Within r2SCAN, CrRu6Ga4Al [Immm, No. 71] is found to have a ρ of 9.93 g/cc, an energy above the convex hull of competing phases of 5 meV per atom, a cohesive energy of the solid of 5.04 eV per atom and a density of states at the Fermi level of 0.80 per eV per atom.
Within r2SCAN, Fe3N2S [Cmc21, No. 36] is found to have a ρ of 4.81 g/cc, an energy above the convex hull of competing phases of 62 meV per atom and a cohesive energy of the solid of 4.64 eV per atom.